## Hf₃CN₂ in I4/mmm, #139, neutral N-on-C antisite, 30-atom cell, μi = μi(pure element)
r2SCAN+D3(BJ) results
formation energy: -1.38 eV

## PtTe in R3̄m, #166
PBE+D3(BJ) results
density of states within about 0.2 eV of the Fermi level: 0.480 states/eV per atom
mean Fermi velocity: 8.214 10⁵ m/s

## fluorite-type platinum dialuminide, Ga on the Al site, 1 of 16 replaced
DFT (PBEsol) results
density of states within about 0.4 eV of the Fermi level: 0.387 states/eV per atom

## (110) copper aluminum ditelluride surface in I4̄2d, #122, 6.5 Å thin film
DFT (PBE) results
ionization energy: 5.14 eV

## 2H-molybdenum diselenide in P6₃/mmc, #194, In on the Mo site, with 12.5% indium
r2SCAN+D3(BJ) results
lattice constant a: 3.374 Å
lattice constant c: 12.87 Å
mean distance from the doped site to its 6 nearest neighbours: 2.667 Å
change in volume per atom: 3.320 %

## GeS2 in P3221, (10-11) surface, 8.0 Å film
r2SCAN meta-GGA results
ionization energy: 6.48 eV

## GaAlPSb in P3m1, #156
DFT (PBEsol) results
shear modulus (Hill average): 32.44 GPa
Young's modulus (Hill average): 82.93 GPa
elastic constant C11: 103.9 GPa
elastic constant C12: 43.15 GPa
elastic constant C13: 31.55 GPa
elastic constant C33: 143.1 GPa

## (100) tetragonal germanium dioxide surface, 8.9 Å thin film
DFT (PBEsol) results
computed band gap: 2.22 eV
experiment: bulk GeO2 (rutile, P42/mnm): band gap 4.68 eV

## Pt₂SiGe in Pmc2₁, #26
DFT (PBEsol) results
volume: 15.6 Å³/atom

## (010) CaZn₃Se₄ surface in Amm2, #38, 5.1 Å thin film
DFT (PBE) results
mean distance to the nearest neighbour: 2.447 Å
distance between the film's outermost nuclei: 4.154 Å
shortest distance between two atoms: 2.378 Å

## wurtzite AlP in P63mc
GFN1-xTB (tight binding) results
volume: 21.5 Å³/atom

## Fe₂Ni₃ in C2/m, #12
EAM (force field) results
volume: 10.6 Å³/atom